Simulation summary

methylated amorphous SiO2 (a model of SiOCH), with 2.8 Si-CH3 and 1.4 OH per nm², carrying the product of O-H* + Ru(cymene)(chd) → O-Ru(cymene)(chd·H)*, reaction Ru(cymene)(chd·H)* + H2 → RuH(cymene)(chd·H)* + H* (with that H on an atom that held the fragment), 1.45 nm² cell, gas at 10 Pa
functional: transition-state theory on HSE06-D3(BJ)//r²SCAN+rVV10
remark: not checked against measurements; a lower path may exist; one patch of a glass that a learned potential made; the slab may have a lower form; with estimated vibrations
log10 of the forward rate constant from the adsorbed state (s⁻¹) at 250 °C: 1.2